Simulation summary

orthorhombic InLiGeO$_4$ (#62) was studied in r2SCAN, where its static dielectric constant κ equals 10.0.
brannerite-type V$_2$CuO$_6$ (#12) was studied in r2SCAN and HSE06, where its static dielectric constant κ equals 14.1.
Within r2SCAN, Sr2DyNbO6 (P21/c) is found to have a static dielectric constant κ of 31.7. In experiments on SrDy0.5Nb0.5O3 (alloy), the static permittivity is 33 (ceramic, microwave frequency).
orthorhombic Zn$_2$Na$_2$Si$_2$O$_7$ (#40) was studied in r2SCAN, where its static dielectric constant κ equals 6.9.
La2ZnCoO6 (R-3) was studied in r2SCAN+U and HSE06, where its static dielectric constant κ equals 26.5.
cubic AlCsO$_2$ (#227) was studied in r2SCAN, where its static dielectric constant κ equals 11.3.
Within r2SCAN and r2SCAN+rVV10, trigonal BiK$_3$As$_6$Se$_{12}$ (#147) is found to have a static dielectric constant κ of 13.6.
rhombohedral TiAg$_2$TeO$_6$ (#146) was studied in r2SCAN, where its static dielectric constant κ equals 14.1.